Computed values

Li4(PO4)F in No. 4 by DFT (r2SCAN) → formation energy -2.7 eV/atom
Tl2Zr(BO3)2 in No. 147 by r²SCAN+rVV10 → shear modulus 23 GPa, Young's modulus 56 GPa
Co2TiSi in Fm-3m by DFT (PBE) → largest atomic moment 1.02 μB, magnetisation 0.49 T, size of the spin polarisation at Fermi level 99 %, lead of parallel spins over the best other order 64 meV per magnetic atom; vs experimental value: saturation moment per atom 0.49 μB (L2_1)
Mg5Ni2O8 (magnesium nickel oxide) in No. 71, double counting: following, kelvin: 600 by PBEsol+DMFT at 600 K, paramagnetic → paramagnet's gap by DMFT 1.2 eV